Calculated properties

| compound | space group | case | theory | remark | density of states within about 0.4 eV of the Fermi energy [states/eV per atom] |
|---|---|---|---|---|---|
| Y6Zn5Al | Cmmm | - | GGA-PBEsol | - | 0.845 |
| HfNi6Si4 | P-6m2 | neutral Si vacancy (9-fold site), 33-atom cell | r2SCAN meta-GGA | doubtful: the average over energy may be far from the value at the Fermi level itself, and can even change the other way | 0.490 |